DFT results

CaPb2O2Cl2 in C2/m by r2SCAN+rVV10 shifted to the HSE06 gap -> n(589 nm) at 12° from the a axis 2.07, refractive index (589 nm, 48° from c) 2.09, real part of the refractive index for E ∥ b at 589 nm 2.14
xenotime terbium phosphate by r2SCAN shifted to the HSE06 gap -> refractive index perpendicular to the c axis at 589 nm 1.73, refractive index at 589 nm for light polarized along c 1.80; vs experimental value: refractive index = 1.677 (at 589 nm, in the basal plane), refractive index = 1.866 (at 589 nm, along c)
C4H4O6Pb in P212121 by r2SCAN+rVV10 shifted to the HSE06 gap -> refractive index na at 589 nm 1.87, real part of the refractive index for E ∥ b at 589 nm 1.85, refractive index at 589 nm for light polarized along c 1.78
C19H19FeN in P21 by r2SCAN+rVV10 shifted to the HSE06 gap -> real part of the refractive index for E ∥ b at 589 nm 1.75, n(589 nm) at 33° from the a axis 1.75, refractive index (589 nm, 30° from c) 1.88
CuMgGe2O6 in C2/c by r2SCAN shifted to the HSE06 gap -> real part of the refractive index for E ∥ b at 589 nm 1.78, n(589 nm) at 24° from the a axis 1.79, refractive index (589 nm, 38° from c) 1.83
potassium lithium strontium hydride (KLi2SrH5) in P4/mmm by r2SCAN shifted to the HSE06 gap -> refractive index perpendicular to the c axis at 589 nm 1.82, refractive index at 589 nm for light polarized along c 1.79
thallium bismuth vanadium chloride (TlBiVCl6) in P-31c by r2SCAN+U+rVV10 shifted to the HSE06 gap -> refractive index perpendicular to the c axis at 589 nm 2.03, refractive index at 589 nm for light polarized along c 1.99
AuRhF6 in R-3 by r2SCAN shifted to the HSE06 gap -> refractive index perpendicular to the c axis at 589 nm 1.36, refractive index at 589 nm for light polarized along c 1.05
C17H14FNO3 in P21 by r2SCAN+rVV10 shifted to the HSE06 gap -> real part of the refractive index for E ∥ b at 589 nm 1.69, refractive index (589 nm, 26° from c) 1.70, n(589 nm) at 18° from the a axis 1.84
AgLiTeCl6 in P-31c by r2SCAN+rVV10 shifted to the HSE06 gap -> refractive index perpendicular to the c axis at 589 nm 2.38, refractive index at 589 nm for light polarized along c 2.39
Nb2NiRuSn2 in I-42d by r2SCAN shifted to the HSE06 gap -> refractive index perpendicular to the c axis at 589 nm 5.31, refractive index at 589 nm for light polarized along c 5.50
potassium chromium plutonium sulfide (K4CrPu3S8) in R-3m by r2SCAN+rVV10 shifted to the HSE06 gap -> refractive index perpendicular to the c axis at 589 nm 2.80, refractive index at 589 nm for light polarized along c 2.24
SrAg2F6 in Cmcm by r2SCAN shifted to the HSE06 gap -> refractive index na at 589 nm 1.72, real part of the refractive index for E ∥ b at 589 nm 1.59, refractive index at 589 nm for light polarized along c 1.80
barium strontium magnesium phosphide (BaSrMgP2) in Cmc21 by r2SCAN+rVV10 shifted to the HSE06 gap -> refractive index na at 589 nm 3.25, real part of the refractive index for E ∥ b at 589 nm 3.12, refractive index at 589 nm for light polarized along c 3.23
Ba2SrBN3 in P4/mmm by r2SCAN shifted to the HSE06 gap -> refractive index perpendicular to the c axis at 589 nm 2.25, refractive index at 589 nm for light polarized along c 2.86
ordered BaBr0.5Cl1.5 in P-4m2 by r2SCAN+rVV10 shifted to the HSE06 gap -> refractive index perpendicular to the c axis at 589 nm 1.74, refractive index at 589 nm for light polarized along c 1.75
sodium bismuth indium sulfide (Na2BiInS4) in P2/m by r2SCAN shifted to the HSE06 gap with spin–orbit coupling -> refractive index (589 nm, nearly ⊥ ab plane) 2.79, real part of the refractive index for E ∥ b at 589 nm 3.13, n(589 nm) at 4° from the a axis 3.17
chromium vanadium oxide (CrV2O6) in P-1 by r2SCAN+U shifted to the HSE06 gap -> principal refractive index at 589 nm (54° from b) 2.24, n(589 nm) at 37° from the a axis 2.30, refractive index (589 nm, 22° from c) 2.48
barium tin arsenide (Ba14Sn3As12) in R3 by r2SCAN+rVV10 shifted to the HSE06 gap -> refractive index perpendicular to the c axis at 589 nm 4.21, refractive index at 589 nm for light polarized along c 3.53
BaNiScS3 in P-1 by r2SCAN shifted to the HSE06 gap -> n(589 nm) at 34° from the a axis 1.81, principal refractive index at 589 nm (33° from b) 2.62, n(589 nm) at 56° from the a axis 3.10
lutetium tantalum chloride (LuTa6Cl18) in R-3 by r2SCAN+rVV10 shifted to the HSE06 gap -> refractive index perpendicular to the c axis at 589 nm 1.71, refractive index at 589 nm for light polarized along c 1.77
4M-yttrium fluoroselenide by r2SCAN shifted to the HSE06 gap -> real part of the refractive index for E ∥ b at 589 nm 2.24, refractive index at 589 nm for light polarized along c 2.28, n(589 nm) for E ⊥ bc 2.43
copper tantalum oxide (CuTaO3) in C2/m by r2SCAN shifted to the HSE06 gap -> real part of the refractive index for E ∥ b at 589 nm 2.19, n(589 nm) at 14° from the a axis 2.25, refractive index (589 nm, 13° from c) 2.35
C18H16 in P21/c by r2SCAN+rVV10 shifted to the HSE06 gap -> real part of the refractive index for E ∥ b at 589 nm 1.66, n(589 nm) at 40° from the a axis 1.85, refractive index (589 nm, 45° from c) 4.36
RbCsCl2F2 in I4mm by r2SCAN shifted to the HSE06 gap -> refractive index perpendicular to the c axis at 589 nm 1.49, refractive index at 589 nm for light polarized along c 2.06
C10H8N2S2 in P21/c by r2SCAN+rVV10 shifted to the HSE06 gap -> refractive index (589 nm, 47° from c) 1.61, real part of the refractive index for E ∥ b at 589 nm 2.10, n(589 nm) at 24° from the a axis 2.37
2H-TaSe2 in P63/mmc by r2SCAN+rVV10 shifted to the HSE06 gap -> refractive index perpendicular to the c axis at 589 nm 2.94, refractive index at 589 nm for light polarized along c 2.57
BeAsBr in Cmcm by r2SCAN+rVV10 shifted to the HSE06 gap -> refractive index na at 589 nm 2.23, real part of the refractive index for E ∥ b at 589 nm 2.42, refractive index at 589 nm for light polarized along c 2.61
Na4SrGe2Se6 in C2 by r2SCAN+rVV10 shifted to the HSE06 gap -> refractive index at 589 nm normal to the ab plane 2.32, refractive index na at 589 nm 2.44, real part of the refractive index for E ∥ b at 589 nm 2.44
radium gallium telluride (RaGa2Te4) in I422 by r2SCAN+rVV10 shifted to the HSE06 gap -> refractive index perpendicular to the c axis at 589 nm 2.96, refractive index at 589 nm for light polarized along c 3.29
CsCu(SO4)2 in P-1 by r2SCAN shifted to the HSE06 gap -> principal refractive index at 589 nm (57° from b) 1.66, n(589 nm) at 39° from the a axis 2.80, principal refractive index at 589 nm (35° from b) 3.25
lithium thallium strontium bromide (LiTlSr2Br6) in R3 by r2SCAN+rVV10 shifted to the HSE06 gap -> refractive index perpendicular to the c axis at 589 nm 1.87, refractive index at 589 nm for light polarized along c 1.85